Simulation summary

| compound | symmetry | theory | in-plane birefringence Δn |
|---|---|---|---|
| CuC4N3 | Pmn21 | derived from perturbation theory for the dielectric response (r²SCAN) | 0.764 |
| ScOAt | Pmmn | derived from perturbation theory for the dielectric response (r²SCAN) | 0.452 |
| CaI3(SCN) | P21/m | derived from perturbation theory for the dielectric response (r²SCAN) | 0.381 |
| cadmium thiocyanate | C2/m | derived from perturbation theory for the dielectric response (r²SCAN) | 0.365 |
| SnO | Pca21 | derived from perturbation theory for the dielectric response (r²SCAN) | 0.016 |
| AuCuH2S2 | Cmme | derived from perturbation theory for the dielectric response (r²SCAN) | 0.372 |
| SbBO3 | Pc | derived from perturbation theory for the dielectric response (r²SCAN) | 0.092 |
| LiI3·2H2O | P1 | derived from perturbation theory for the dielectric response (r²SCAN) | 0.404 |
| GaTeCl | Pnnm | derived from perturbation theory for the dielectric response (r²SCAN) | 0.210 |
| BiPS4 | P-1 | derived from perturbation theory for the dielectric response (r²SCAN) | 0.256 |
| BiSeI | P21/m | derived from perturbation theory for the dielectric response (r²SCAN) | 0.082 |
| P2Se2S | P1 | derived from perturbation theory for the dielectric response (r²SCAN) | 0.322 |
| YBr3(ClO2)2 | P-1 | derived from perturbation theory for the dielectric response (r²SCAN) | 0.426 |
| ZrSe2S | P2_1/m | derived from perturbation theory for the dielectric response (r²SCAN) | 0.366 |
| NbLiI2Cl6 | P2/m | derived from perturbation theory for the dielectric response (r²SCAN) | 0.091 |